First-principles data

With DFT-LDA, we obtain for the Ni₂AgAl₃ (110) surface (P4/mmm) (10.2-Å-thick slab) (remark: doubtful) a near-Fermi-level density of states (DOS, window half-width ≈ 0.2 eV) of 0.408 states/eV per atom.

Calculations on the (11-20) surface of Ga4AlAs3Sb2 (R3m) (6.2 Å film) with r²SCAN yield a theoretical band gap of 0.45 eV.

Calculations on HfTa₃C₂ (P6₃/mmc) with r²SCAN+SOC yield a near-Fermi-level density of states (DOS, window half-width ≈ 0.4 eV) of 0.553 states/eV per atom.

Calculations on Br at the N position (Br_N) in copper(I) tetracyanoborate (P4̄3m) (sublattice concentration 1/16) with DFT-LDA (remark: doubtful: it includes the strain energy of another functional's geometry) yield a substitution energy of 3.47 eV.

Calculations on Ni at the Cu position (Ni_Cu) in Hf₃Cu (P4/mmm) (sublattice concentration 1/8) with BEEF-vdW (remark: doubtful: it includes the strain energy of another functional's geometry) yield a substitution energy of -0.60 eV.

Calculations on Mg2Pd5Ag4Au (Cm) with EAM (force field) yield a B_0 of 108 GPa.

With r²SCAN, we obtain for MoFeIr₆ (P4/mmm) (remark: not the ground state) a unit cell dimension a of 3.843 Å and a c-axis lattice parameter of 7.665 Å.

With r²SCAN, we obtain for Cu at the Au position (Cu_Au) in Pt₃Au₂ (P3̄m1) (sublattice concentration 1/14) a unit cell dimension a of 2.787 Å, a c-axis lattice parameter of 11.88 Å, an average distance from the impurity site to the 12 nearest atoms of 2.790 Å and a volume change per atom of -0.928 %.

Calculations on a freestanding sheet of ErHCl (R3̄m) (thickness 1 layer) with rVV10 yield a total magnetic moment per atom of 0.88 μB/atom.

With GGA-PBEsol, we obtain for the (110) surface of Co3Al (Fm-3m) (5.9 Å film) a workfunction of 4.91 eV.

With WC, we obtain for the ZrCu₃ (0001) surface (P6₃/mmc) (4.2-Å-thick slab) (remark: doubtful) a near-Fermi-level density of states (DOS, window half-width ≈ 0.2 eV) of 0.937 states/eV per atom.

With GGA-PBEsol, we obtain for neutral Pb on the Te site (Pb_Te) in Pb₂SeTe (Pmmn) (supercell size: 32 atoms) (remark: doubtful) a total spin moment per cell of 0.249 μB and a max. atomic spin moment m_s of 0.062 μB.